rhombohedral ScAl3O6 in R3, No. 146 | mBJ (remark: doubtful) | hole eff. mass (directional harmonic avg.) 1.305 m₀
tetragonal ordered Na0.5Li0.5Cl in P4/mmm, No. 123 | DFT-LDA | hole eff. mass (directional harmonic avg.) 1.090 m₀ | VRH shear modulus G 21.21 GPa | E_VRH 52.90 GPa | C11 61.94 GPa | C12 28.08 GPa
tetragonal copper(I) sulfide in P43212, No. 96, ε = +1% along [110], all other strain components zero | r2SCAN meta-GGA (remark: doubtful) | hole eff. mass (directional harmonic avg.) 1.012 m₀ [experimental value: unstrained Cu2S (γ): hole mass = 0.58 m_e (single crystal, 300 K, thermoelectric power)]
monoclinic ordered Mg0.5Zn0.5O in Pm, No. 6, -0.75% biaxial strain parallel to (001) | DFT (PBE) | hole eff. mass (directional harmonic avg.) 1.079 m₀ | energy relative to the unstrained structure 0.838 meV per atom | direction-averaged in-plane stress σip (positive for tension) -1.325 GPa
triclinic Al7P4As2Sb in P1, No. 1, using the Ga7P4As2Sb cell parameters | DFT (PBEsol) | hole eff. mass (directional harmonic avg.) 0.345 m₀
Ba2SrTeO6 in R-3 | r2SCAN meta-GGA | hole eff. mass (directional harmonic avg.) 3.672 m₀
orthorhombic Cd2HgS2Se in Imm2, No. 44 | DFT (PBE) (remark: doubtful: the gap is so narrow that the bands may be inverted) | hole eff. mass (directional harmonic avg.) 0.085 m₀
cubic Rb4Ca3CdCl12 in Im-3m, No. 229, ε = +1.5% along [001], all other strain components zero | DFT (PBEsol) (remark: doubtful) | hole eff. mass (directional harmonic avg.) 1.558 m₀
rhombohedral ordered InGa0.5Al0.5O3 in R3, No. 146, +1.5% uniaxial deformation along [0001] | DFT (PBE) | hole eff. mass (directional harmonic avg.) 1.737 m₀ | energy relative to the unstrained structure 1.672 meV per atom | σ (uniaxial, tension positive) 3.423 GPa
α-zinc phosphide in P42/nmc, No. 137, -2% uniaxial deformation along [110] | DFT (PBE) (remark: doubtful: the gap is so narrow that the bands may be inverted) | hole eff. mass (directional harmonic avg.) 0.188 m₀
Al3As2Sb in P3m1 | DFT-LDA | hole eff. mass (directional harmonic avg.) 0.193 m₀
Sr2CrN3 in P-1, at 6 GPa | r2SCAN meta-GGA (remark: doubtful) | hole eff. mass (directional harmonic avg.) 2.836 m₀